underdense amorphous InGaZnO$_{4}$ of density 4.75 g/cm³, O atom (bonded to 3 Ga; 2.65 Å from the defect) at an O vacancy holding two H (charge 0; as two H on metals; the missing O was bonded to 1 Ga and 2 Zn; nearest metals Ga at 1.8 Å, Zn at 2.0 Å, Zn at 2.8 Å, In at 2.9 Å and Ga at 3.7 Å) / r2SCAN (remark: such values missed their lab check; a learned potential made the glass) / ¹⁷O quadrupolar coupling constant C_Q: 4.61 MHz / quadrupole asymmetry parameter η: 0.49